## Ir₃RuCs₂SiAs₃ [P1]
r²SCAN results
bulk modulus B: 54 GPa

## V₂YSmO₆ [P2₁/m]
r²SCAN results
remark: 4f moments left out
maximum local magnetic moment: 1.49 Bohr magnetons
magnetisation μ0M: 0.00 T
energetic preference for ferromagnetism over the lowest-lying alternative ordering: -21 meV per magnetic atom

## Pt₆HfY (011̄2) [R3̄m]
r²SCAN results
surface energy σ: 1.90 J m⁻²

## AlWSi (111) [Fdd2]
r²SCAN results
surface energy σ: 2.26 J m⁻²